Computed values

With DFT (r2SCAN), we obtain for the (0001) surface of Sc2SeS in R3m (ending in Sc over S and, on the other side, ending in Se over Sc) a mean E_surf of 1.48 J/m^2 and a mean direction-averaged surface stress (tensile positive) of 0.2 N/m.

With DFT (r2SCAN), we obtain for the (2 1 0) Hf₄BN₃ surface in No. 221 (top layer half a layer of Hf₂N₂, then Hf₂BN) a mean E_surf of 2.59 J/m^2 and a mean direction-averaged surface stress (tensile positive) of 1.9 N/m.

With DFT (r2SCAN), we obtain for the (101̄1) AlTi₄N₃ surface in No. 194 (top layer N (out of TiN), then N, Ti, Ti (out of TiN) and Ti and, on the other side, top layer N (out of TiN), then N, N, Ti, Ti (out of TiN) and Ti) a mean E_surf of 2.78 J/m^2 and a mean direction-averaged surface stress (tensile positive) of 0.3 N/m.

Calculations on the (112̄0) In₂TeO₆ surface in No. 150 (top layer 2 In, then 2 O and, on the other side, top layer In, then 4 O) with DFT (r2SCAN) yield a mean E_surf of 1.32 J/m^2, an occupied surface-state energy relative to the VBM of 0.43 eV and a mean direction-averaged surface stress (tensile positive) of -0.8 N/m.

With DFT (r2SCAN), we obtain for the (0 0 1) MgRhCuAu surface in No. 47 (top layer CuAu, then MgRh and, on the other side, top layer MgRh, then CuAu) a mean E_surf of 1.56 J/m^2 and a mean direction-averaged surface stress (tensile positive) of 1.6 N/m.

With r2SCAN+rVV10, we obtain for the (0 0 1) C₁₂H₈CoN₂O₆ surface in No. 15 (top layer C, then HN and, on the other side, top layer 3 O, then C) a mean E_surf of 0.57 J/m^2, an E_CBM − ESS (lowest unoccupied surface state) of 0.23 eV and a mean direction-averaged surface stress (tensile positive) of 0.4 N/m.

Calculations on the (20-1) surface of Cu2CdSnSeS3 in Cm (ending in Cu2SeS over CdSnS2 and, on the other side, ending in CdSnS2 over Cu2SeS) with DFT (r2SCAN) yield a mean E_surf of 0.51 J/m^2 and a mean direction-averaged surface stress (tensile positive) of 0.5 N/m.

Calculations on the (101) surface of LaRuSi3 in I4mm (ending in La over Si and, on the other side, ending in Si over Si and Ru) with DFT (r2SCAN) yield a mean E_surf of 1.53 J/m^2 and a mean direction-averaged surface stress (tensile positive) of 1.7 N/m.

With DFT (r2SCAN), we obtain for the (1 1 0) CoGa₅ surface in No. 140 (top layer 2 Ga, then Ga and, on the other side, top layer Ga, then CoGa) a mean E_surf of 0.87 J/m^2 and a mean direction-averaged surface stress (tensile positive) of 1.6 N/m.

With DFT (r2SCAN), we obtain for the (001) surface of LaRu2Ge2 in I4/mmm (ending in La over Ge and, on the other side, ending in Ge over 2 Ru) a mean E_surf of 1.28 J/m^2 and a mean direction-averaged surface stress (tensile positive) of 0.3 N/m.

With DFT (r2SCAN), we obtain for the (1 0 0) YB₂C₂ surface in No. 127 (top layer Y, then B and, on the other side, top layer B, then C) a mean E_surf of 2.42 J/m^2 and a mean direction-averaged surface stress (tensile positive) of 0.2 N/m.

With DFT (r2SCAN), we obtain for the (1 1 1) NiIrCuGa surface in No. 216 (top layer half a layer of Ni, then Ga and, on the other side, top layer half a layer of Ni, then Cu) a mean E_surf of 2.08 J/m^2 and a mean direction-averaged surface stress (tensile positive) of 2.1 N/m.

With DFT (r2SCAN), we obtain for the (0001) Mg₂ZnSb₂ surface in No. 156 (top layer half a layer of Mg, then Sb) a mean E_surf of 0.46 J/m^2 and a mean direction-averaged surface stress (tensile positive) of -1.3 N/m.

With r2SCAN+rVV10, we obtain for the (0 0 1) AgCuCdSnSe₄ surface in No. 82 (top layer half a layer of Se, then AgCd and, on the other side, top layer half a layer of Se, then CuSn) a mean E_surf of 0.80 J/m^2 and a mean direction-averaged surface stress (tensile positive) of 0.1 N/m.

With DFT (r2SCAN), we obtain for the (0 0 1) La₃InO₃ surface in No. 12 (top layer La, then O and, on the other side, top layer O, then La) a mean E_surf of 0.92 J/m^2 and a mean direction-averaged surface stress (tensile positive) of -0.3 N/m.

Calculations on the (001) surface of Sr2TmTaO6 in P21/c (ending in 2 O over TmTa and, on the other side, ending in O over 2 Sr) with DFT (r2SCAN) yield a mean E_surf of 1.25 J/m^2, an occupied surface-state energy relative to the VBM of 0.88 eV and a mean direction-averaged surface stress (tensile positive) of 1.0 N/m.

With DFT (r2SCAN), we obtain for the (1 0 0) Sc₂FeRh₅B₂ surface in No. 127 (top layer Sc, then Rh and, on the other side, top layer B, then Rh) a mean E_surf of 2.38 J/m^2 and a mean direction-averaged surface stress (tensile positive) of 1.8 N/m.

Calculations on the (1 0 0) La₃Ga surface in No. 221 (top layer LaGa, then 2 La and, on the other side, top layer 2 La, then LaGa) with DFT (r2SCAN) yield a mean E_surf of 0.79 J/m^2 and a mean direction-averaged surface stress (tensile positive) of 1.4 N/m.

With DFT (r2SCAN), we obtain for the (11-21) surface of Zr3Fe3GaGe2 in P-62m (ending in 2 Ge over 2 Zr and, on the other side, ending in FeGa over Zr) a mean E_surf of 1.78 J/m^2 and a mean direction-averaged surface stress (tensile positive) of 1.6 N/m.

With DFT (r2SCAN), we obtain for the (0 1 1) Y₃Mg₂Ir₂PdZn surface in No. 38 (top layer YMgPd, then Zn and, on the other side, top layer Mg, then Ir) a mean E_surf of 1.23 J/m^2 and a mean direction-averaged surface stress (tensile positive) of 0.7 N/m.

Calculations on the (0 0 1) Ba₂Pd₃AuSb₄ surface in No. 115 (top layer Pd, then 2 Sb and, on the other side, top layer Ba, then Sb) with r2SCAN+rVV10 yield a mean E_surf of 1.03 J/m^2 and a mean direction-averaged surface stress (tensile positive) of 0.2 N/m.

Calculations on the (112̄0) Ti₆Si₂B surface in No. 189 (top layer 2 Ti, then Si₂B and, on the other side, top layer Ti, then 2 Ti) with DFT (r2SCAN) yield a mean E_surf of 2.40 J/m^2 and a mean direction-averaged surface stress (tensile positive) of 2.0 N/m.

Calculations on the (0 0 1) La₂RuIr₃P₄ surface in No. 115 (top layer La, then Ir and, on the other side, top layer P, then RuIr) with DFT (r2SCAN) yield a mean E_surf of 1.43 J/m^2 and a mean direction-averaged surface stress (tensile positive) of 0.8 N/m.

With r2SCAN+rVV10, we obtain for the (1 1 0) CuHg₂GaSe₄ surface in No. 121 (top layer CuGaSe₂, then Hg₂Se₂ and, on the other side, top layer Hg₂Se₂, then CuGaSe₂) a mean E_surf of 0.42 J/m^2 and a mean direction-averaged surface stress (tensile positive) of 0.4 N/m.